{"formula": "a single Ru adatom on Rh(111) under 1.5% of biaxial tension", "xc": "transition-state theory on PBEsol", "remark": "not checked against measurements; functionals disagree on its spin", "jump rate per path along the easiest diffusion direction at 25 °C [s⁻¹]": 7.1e+06, "jump rate per path along the easiest diffusion direction at 100 °C [s⁻¹]": 1e+08, "jump rate per path along the easiest diffusion direction at 250 °C [s⁻¹]": 2.2e+09, "jump rate per path along the easiest diffusion direction at 400 °C [s⁻¹]": 1.2e+10}
{"formula": "individual Ir atom on the (111) surface of Cu", "xc": "transition-state theory on RPBE with r2SCAN+rVV10's prefactor", "remark": "the same calculation in r2SCAN+rVV10 missed its lab check on barriers; only a scale, as the barrier is under 3 kT", "jump rate per path along the easiest diffusion direction at 100 °C [s⁻¹]": 1.5e+11, "jump rate per path along the easiest diffusion direction at 250 °C [s⁻¹]": 3e+11, "jump rate per path along the easiest diffusion direction at 400 °C [s⁻¹]": 4.4e+11}
{"formula": "a single Ru adatom on Mo(110) with Pd in a quarter of its top layer", "xc": "transition-state theory on r2SCAN+rVV10", "remark": "not checked against measurements; the added element's arrangement is assumed", "jump rate per path along the easiest diffusion direction at 25 °C [s⁻¹]": 1.5e-09, "jump rate per path along the easiest diffusion direction at 100 °C [s⁻¹]": 2.6e-05, "jump rate per path along the easiest diffusion direction at 250 °C [s⁻¹]": 1.8, "jump rate per path along the easiest diffusion direction at 400 °C [s⁻¹]": 850}
{"formula": "single tungsten adatom on ruthenium (0001) subjected to 3% in-plane biaxial compression", "xc": "transition-state theory on r2SCAN+rVV10", "remark": "not checked against measurements", "jump rate per path along the easiest diffusion direction at 25 °C [s⁻¹]": 47, "jump rate per path along the easiest diffusion direction at 100 °C [s⁻¹]": 6700, "jump rate per path along the easiest diffusion direction at 250 °C [s⁻¹]": 1.9e+06, "jump rate per path along the easiest diffusion direction at 400 °C [s⁻¹]": 4.4e+07}
{"formula": "single Mo adatom on the W(110) surface alloy with 25 at.% Ga in the outermost layer", "xc": "transition-state theory on r2SCAN+rVV10", "remark": "not checked against measurements; the added element's arrangement is assumed", "jump rate per path along the easiest diffusion direction at 25 °C [s⁻¹]": 5e-13, "jump rate per path along the easiest diffusion direction at 100 °C [s⁻¹]": 4.4e-08, "jump rate per path along the easiest diffusion direction at 250 °C [s⁻¹]": 0.020, "jump rate per path along the easiest diffusion direction at 400 °C [s⁻¹]": 26}
{"formula": "isolated P atom adsorbed on the bare Ta termination of θ-TaN(0001)", "xc": "transition-state theory on r2SCAN+rVV10 with rev-vdW-DF2's prefactor", "remark": "this method missed its lab check on barriers; the slab's magnetism may be an artefact", "jump rate per path along the easiest diffusion direction at 25 °C [s⁻¹]": 86, "jump rate per path along the easiest diffusion direction at 100 °C [s⁻¹]": 13000, "jump rate per path along the easiest diffusion direction at 250 °C [s⁻¹]": 3.7e+06, "jump rate per path along the easiest diffusion direction at 400 °C [s⁻¹]": 8.8e+07}
{"formula": "a single Ru adatom on two layers of pseudomorphic Mo on Ta(110)", "xc": "transition-state theory on r2SCAN+rVV10", "remark": "not checked against measurements; the added element's arrangement is assumed", "jump rate per path along the easiest diffusion direction at 25 °C [s⁻¹]": 38, "jump rate per path along the easiest diffusion direction at 100 °C [s⁻¹]": 5100, "jump rate per path along the easiest diffusion direction at 250 °C [s⁻¹]": 1.4e+06, "jump rate per path along the easiest diffusion direction at 400 °C [s⁻¹]": 3e+07}
{"formula": "a single Zr adatom on Co(0001)", "xc": "transition-state theory on r2SCAN+rVV10 with RPBE's prefactor", "remark": "this method missed its lab check on barriers", "jump rate per path along the easiest diffusion direction at 25 °C [s⁻¹]": 6.6e+09, "jump rate per path along the easiest diffusion direction at 100 °C [s⁻¹]": 2.1e+10, "jump rate per path along the easiest diffusion direction at 250 °C [s⁻¹]": 7.7e+10}
{"formula": "a single Si adatom on Ag(111)", "xc": "transition-state theory on RPBE with r2SCAN+rVV10's prefactor", "remark": "the same calculation in r2SCAN+rVV10 missed its lab check on barriers; only a scale, as the barrier is under 3 kT", "jump rate per path along the easiest diffusion direction at 25 °C [s⁻¹]": 3.7e+11, "jump rate per path along the easiest diffusion direction at 100 °C [s⁻¹]": 5.8e+11, "jump rate per path along the easiest diffusion direction at 250 °C [s⁻¹]": 9.8e+11, "jump rate per path along the easiest diffusion direction at 400 °C [s⁻¹]": 1.3e+12}
{"formula": "a single C adatom on Ir(111)", "xc": "transition-state theory on PBEsol with r2SCAN+rVV10's prefactor", "remark": "the same calculation in r2SCAN+rVV10 missed its lab check on barriers", "jump rate per path along the easiest diffusion direction at 25 °C [s⁻¹]": 0.54, "jump rate per path along the easiest diffusion direction at 100 °C [s⁻¹]": 260, "jump rate per path along the easiest diffusion direction at 250 °C [s⁻¹]": 290000, "jump rate per path along the easiest diffusion direction at 400 °C [s⁻¹]": 1.5e+07}